DFT results

BeZn$_{3}$Se$_{4}$ in I$\bar{4}$2m; HSE06; calculated band gap: 3.00 eV
RhCuAl$_{2}$ in Pmmm, fixed AgCuAl$_{2}$ cell; WC; density of states within about 0.2 eV of the Fermi level: 0.344 states/eV per atom; mean Fermi velocity: 7.590 10⁵ m/s
LiCuGa2Se4 in I-42m; BEEF-vdW; calculated band gap: 0.46 eV
HfSe in P4/nmm; BEEF-vdW; volume: 20.9 Å³/atom
MgPbSn4Se6 in P2/m; GGA-PBEsol; volume: 25.9 Å³/atom
CuPt-ordered InAlP$_{2}$, (0001) biaxial strain, ε = -3%; HSE06; calculated smallest direct gap: 2.401 eV; energy relative to the unstrained cell: 23.46 meV/atom; mean in-plane stress, positive in tension: -5.549 GPa; vs experiment: Al0.5In0.5P (alloy, F-43m): smallest direct gap = 2.61 eV (film, 6e+17 carriers per cm³, p-type cladding layer in laser structure, photoreflectance)
TiNbVW in F$\bar{4}$3m, (001) biaxial strain, ε = -0.75%; r²SCAN; lowest optical phonon at the zone centre (negative if imaginary): 161.0 cm⁻¹
La$_{2}$Zn$_{4}$AlGa$_{3}$ in C222; HSE06; volume: 19.9 Å³/atom